First-principles data

YScNi₂B₂C₂ in P4mm
functional: r2SCAN meta-GGA
absorption cross section per particle volume (C_abs/V) for a small sphere immersed in water, 400 to 700 nm: 15 μm²/μm³
absorption cross section per particle volume (C_abs/V) for a small sphere immersed in water, 700 to 1350 nm: 5.7 μm²/μm³

NiRhPt₂ in Cmmm
functional: r2SCAN meta-GGA
DOS at EF: 0.92 per eV per atom

FrB₃H₈ in Cmcm
functional: r2SCAN+rVV10 shifted to the HSE06 gap
long-wavelength limit of the optical refractive index n∞: 1.65
high-frequency dielectric constant: 2.72
refractive index at a wavelength of 589 nm: 1.67
optical birefringence (λ → ∞): 0.065
589 nm birefringence: 0.070
Abbe coefficient: 50

PbB₂Br₈ in C2/c
functional: r2SCAN+rVV10
ΔE_hull: 26 meV per atom
atomization energy per atom: 3.17 eV/atom
mass density: 4.50 g/cm³
SOC-corrected formation energy: -0.635 eV/atom

SrAlSi in P63/mmc
functional: r2SCAN meta-GGA
bare Drude plasma energy: 3.76 eV
minimum unscreened plasma energy over polarizations: 2.83 eV
energy of the lowest plasmon mode: 12.64 eV
solar absorptance of an opaque sample: 59 %
T_vis of a 10 nm film: 41 %
width of the hyperbolic region: 0.09 eV

YZrAg₄ in P4/mmm
functional: r2SCAN meta-GGA
magnetization M: 0.00 μ_B/atom

Bi₂V₃(PO₄)₆ in P1
functional: HSE06 hybrid DFT
largest sphere-integrated V moment magnitude: 0.80 μ_B

SrCa₂MgRh in P4/mmm
functional: r2SCAN meta-GGA
Ca NQCC (absolute value): 4.15 MHz
position of the highest-frequency peak in the calcium NQR spectrum: 0.888 MHz
EFG Vzz (Mg): -2.73 ×10²¹ V/m²
EFG asymmetry parameter η at the Mg site: 0.00
Mg NQCC (absolute value): 13.2 MHz
position of the highest-frequency peak in the magnesium NQR spectrum: 3.95 MHz

KSrIrH₆ in F-43m
functional: r2SCAN shifted to the HSE06 gap + SOC
photon energy at which the direct absorption coefficient reaches 10 μm⁻¹: 5.51 eV
α_direct at λ = 589 nm: 0.00 per μm
theoretical maximum power conversion efficiency of a 0.5 μm thick solar cell from direct absorption: 0.0 %

FeRh₆Zn₅ in Immm
functional: r2SCAN meta-GGA
max. atomic-sphere spin moment ms: 3.43 μ_B

Ca3Ag2Zn4 in C2/m
functional: r2SCAN meta-GGA
C11: 72.8 GPa
C12: 46.4 GPa
C13: 23.9 GPa
C22: 84.0 GPa
C23: 45.5 GPa
C33: 71.5 GPa

Sr₃Cu₄As₄ in P-3m1
functional: r2SCAN meta-GGA
plasma frequency: 2.75 eV
square root of the mean-square Fermi velocity: 3.80 ×10⁵ m/s
resistivity–mean free path product (ρλ): 27.2 ×10⁻¹⁶ Ω m²
minimum plasma frequency: 0.50 eV
maximum plasma energy ħω_p: 3.35 eV
ρλ product along the best axis: 18.4 ×10⁻¹⁶ Ω m²

Ag₇S₅ in C2/m
functional: r2SCAN meta-GGA
width of the hyperbolic region: 0.39 eV
⟨ε2^inter⟩ (800–2500 nm): 19

Cs₂MgSiS₄ in Fddd
functional: r2SCAN+rVV10
energy separation between the two highest valence bands: 0.00 eV

CaMg₃ in Cmcm
functional: r2SCAN meta-GGA
avg. Bader charge (Ca): 1.22 e
avg. Bader charge (Mg): -0.41 e

Ir2Ga9 in P21/c
functional: r2SCAN meta-GGA
avg. Bader charge (Ir): -1.38 e
avg. Bader charge (Ga): 0.31 e

MoFe₄Pt₅ in P4/mmm
functional: r2SCAN meta-GGA
orbital-resolved DOS at EF for Mo 4d (eV⁻¹ per Mo atom): 0.84
orbital-resolved DOS at EF for Fe 3d (eV⁻¹ per Fe atom): 0.72
orbital-resolved DOS at EF for Pt 5d (eV⁻¹ per Pt atom): 0.24

Y₆P₂SeS₃ in C2/m
functional: r2SCAN meta-GGA
CIELAB lightness L*: 51
a* coordinate in CIELAB color space: 51
CIELAB b* (+ yellow, − blue): 12
C* (CIELAB color): 52

Y₃Ir₂Cu₂Si₄ in Immm
functional: r2SCAN meta-GGA
real part of the dielectric constant at a wavelength of 633 nm: 3.8
ε2 at 633 nm: 14

AgAu₁₅In₄ in P4/mmm
functional: r2SCAN meta-GGA
orbital-resolved DOS at EF for Ag 4d (eV⁻¹ per Ag atom): 0.041
orbital-resolved DOS at EF for Au 5d (eV⁻¹ per Au atom): 0.10
orbital-resolved DOS at EF for In 5s (eV⁻¹ per In atom): 0.14
orbital-resolved DOS at EF for In 5p (eV⁻¹ per In atom): 0.47

Na2YPuO4 in P2/m
functional: r2SCAN+U
avg. Bader vol. (Na): 8.7 Å³
avg. Bader vol. (Y): 12.7 Å³
avg. Bader vol. (Pu): 18.4 Å³
avg. Bader vol. (O): 16.8 Å³

Sn₄Se₃S₂ in C2/m
functional: r2SCAN+rVV10
E_f: -0.42 eV/atom

PdPt₂Ga₂ in R-3m
functional: r2SCAN meta-GGA
plasma frequency: 6.09 eV
square root of the mean-square Fermi velocity: 10.4 ×10⁵ m/s
resistivity–mean free path product (ρλ): 14.3 ×10⁻¹⁶ Ω m²
minimum plasma frequency: 4.70 eV
maximum plasma energy ħω_p: 6.68 eV
ρλ product along the best axis: 12.1 ×10⁻¹⁶ Ω m²

FePd₈Ag₂ in C2/m
functional: r2SCAN meta-GGA
plasma frequency: 4.31 eV
square root of the mean-square Fermi velocity: 4.11 ×10⁵ m/s
resistivity–mean free path product (ρλ): 15.3 ×10⁻¹⁶ Ω m²
minimum plasma frequency: 3.97 eV
maximum plasma energy ħω_p: 4.70 eV
ρλ product along the best axis: 14.2 ×10⁻¹⁶ Ω m²